Simulation summary

## RuCl2 adsorbate on Ru(0001)
r2SCAN+rVV10//rev-vdW-DF2 results
remark: the same calculation in rev-vdW-DF2 missed its lab check
formation energy (against Ru(s), HCl(g) and H2(g)): -2.02 eV

## amorphous HfO2 with 6.7 OH per nm², reaction O-H* + Hf(NMe2)4 → O-Hf(NMe2)3* + HNMe2 (Hf(NMe2)4 = tetrakis(dimethylamido)hafnium) at a full inhibitor layer of iodoethane (bound by EtI → C2H5* + I*; 1.7 per nm²), 1.19 nm² cell
r2SCAN+rVV10 results
remark: one patch of a glass that a learned potential made; other bonds change too
Bader charge of the reacting O atom at the transition state: -1.35 e
Bader charge of the reacting H atom at the transition state: 0.56 e
Bader charge of the reacting Hf atom at the transition state: 2.49 e
Bader charge of the reacting N atom at the transition state: -1.25 e

## Ti2AlN in P63/mmc, Co on Ti's site
optB86b-vdW on r2SCAN geometries results
remark: not checked against measurements
solution energy (against bulk Co and bulk Ti): 2.60 eV

## dried amorphous SiO2, with strained, exposed Si and 1.4 free OH per nm², N atom (in C2H6N; bonded to 2 C, and to Si of the surface) of reacted Ta(NMe2)5 (split into C8H24N4Ta (on O) and C2H6N (on Si)), coverage 0.69 per nm²
r2SCAN+rVV10 results
remark: one small patch, and a learned potential made the glass; the surface is metastable, as it has a lower form; other products may be lower
bond length N-C: 1.45 Å
bond length N-Si (to the surface): 1.69 Å
height above the adsorbate-free surface's top heavy atom: 0.1 Å

## FeB-type HfSi, r2SCAN-relaxed structure, b < c < a
PBEsol + Boltzmann transport with a constant mean free path results
remark: not checked against measurements
transverse orbital magnetoresistance Δρ/ρ (averaged over three axes, with field times mean free path at 100 T nm): 4.2 %
transverse orbital magnetoresistance Δρ/ρ (averaged over three axes, with field times mean free path at 1000 T nm): 130 %
longitudinal orbital magnetoresistance Δρ/ρ (averaged over three axes, with field times mean free path at 100 T nm): 1.8 %
longitudinal orbital magnetoresistance Δρ/ρ (averaged over three axes, with field times mean free path at 1000 T nm): 35 %

## Ni2B in I4/mcm
r²SCAN results
remark: not checked against measurements
squared Drude plasma energy (along a): 22.1 eV²
squared Drude plasma energy (along c): 33.2 eV²

## ZrHfO$_4$ in Pc, carbon-for-oxygen substitution (C$_\text{O}$), polar orthorhombic phase, Hf and Zr in alternate (001) planes, charge +1, spin 1/2, on the O site with 2 Hf and 2 Zr at a mean 2.19 Å, about C1 symmetry, nucleus: C with 1 O at 1.43 Å, 2 Zr at 2.23 to 2.26 Å and 2 Hf at 2.36 to 2.53 Å, part of the defect and with the most spin
r2SCAN on HSE06 geometries results
remark: this charge is never the stable one
net spin on the atom (in its Voronoi cell): 0.638 electrons

## amorphous InGaZnO4 of low density (5.53 g/cm³), Zn atom (bonded to 3 O; to 4 O without the defect; 2.74 Å from the defect) at interstitial H (charge -1; as a hydroxyl; nearest metals Ga at 2.4 Å, Ga at 2.5 Å, Zn at 2.5 Å, Zn at 2.7 Å and In at 2.9 Å)
LAK on r2SCAN geometries results
remark: such values missed their lab check; a learned potential made the glass; metals trap two of the electrons, and in HSE06 such forms are almost never as stable as charge +1; includes a lasting rearrangement of the glass
quadrupole coupling C_Q of ⁶⁷Zn: 53.7 MHz

## bare RuAl(110) surface, C atom (bonded to H, 2 C and Ru, and to Ru of the surface; one of 2 alike) of intact adsorbed RuCp2, surface coverage 1.00 nm⁻²
RPBE ΔSCF on r2SCAN+rVV10 geometries results
remark: not checked against measurements; at best metastable, as a reacted form is lower
core-level C 1s binding-energy shift (relative to C bonded to H, 2 C and Ru in gaseous RuCp2, after adding the adsorbate-free surface's work function): -0.57 eV

## gas-phase dissociative electron attachment e⁻ + Mo(MeCp)(CO)2 → Mo(MeCp)(CO)⁻ + CO
ωB97M-V//ωB97X-D3(BJ) results
remark: not checked against measurements; a ground state's spin is unsure
thermochemical threshold energy at 0 K: 1.31 eV

## NiSi in Pnma, Ni on Si's site
PBEsol + dilute-defect thermodynamics results
remark: not checked against measurements
effective formation energy at low temperature (stoichiometric crystal): 1.67 eV

## Bi(H$_2$PO$_4$)(OH)(H$_2$O)$_4$⁺ (aq), pentagonal pyramidal, singlet, ligand bound by 1 phosphoryl O, protonated at phosphoryl O ×2; ligand, in any protonation state: phosphate
ωB97M-V/SMD//B3LYP-D4 with no outer waters results
HOMO energy: -10.790 eV
LUMO energy (may be a diffuse state): 0.573 eV
continuum solvation energy: -486.0 kJ/mol
dipole moment (about the center of mass): 21.93 D

## dissociative electron capture by gaseous GaHI to give GaH + I⁻
r2SCAN-D4//ωB97X-D3(BJ) results
remark: not checked against measurements
thermochemical threshold energy at 0 K: -1.01 eV

## zinc-blende SiGe in F-43m, P on Si's site next to interstitial H, an ordered alloy, charge +1, spin 1/2, about C3v symmetry, nucleus: Si with 4 Ge at 2.39 to 2.40 Å, 5.79 Å from the atom with the most spin, mean of 3 alike
r2SCAN on HSE06 geometries results
remark: this charge is never the stable one
net spin on the atom (in its Voronoi cell): 0.022 electrons

## bond scission of adsorbed NH$_2$N that gives NH$_2$* and N* on molybdenum (110)
optB88-vdW//rev-vdW-DF2 results
remark: not checked against measurements
reaction energy (each species adsorbed separately): -1.92 eV

## ZnPdSc in Cmcm, r²SCAN meta-GGA geometry, axes labelled b, c, a from longest to shortest
LAK + Boltzmann transport with a constant mean free path results
remark: not checked against measurements
transverse orbital magnetoresistance Δρ/ρ (averaged over three axes, with field times mean free path at 100 T nm): 2.3 %
transverse orbital magnetoresistance Δρ/ρ (averaged over three axes, with field times mean free path at 1000 T nm): 42 %
longitudinal orbital magnetoresistance Δρ/ρ (averaged over three axes, with field times mean free path at 100 T nm): 1.1 %
longitudinal orbital magnetoresistance Δρ/ρ (averaged over three axes, with field times mean free path at 1000 T nm): 20 %